When ilmenite-type ZnSnO3 in R-3 is calculated with GLLB-SC, the effective mass of electrons is 0.25 m₀.